{"compound": "ordered MnP0.5As0.5(0 1 0) slab", "space_group": "No. 26", "system": "d_slab = 17.7 Å", "method": "PBEsol", "avg. NN distance r_NN [angstrom]": 2.273, "extent of the slab's atomic coordinates along the surface normal [angstrom]": 16.54, "smallest interatomic separation [angstrom]": 2.182}
{"compound": "Bi1 Sb3 Se2 Te4", "space_group": "No. 1", "method": "PBE+D3(BJ)", "lattice parameter a [angstrom]": 4.215, "unit cell dimension b [angstrom]": 7.309, "cell parameter along the c axis [angstrom]": 10.10}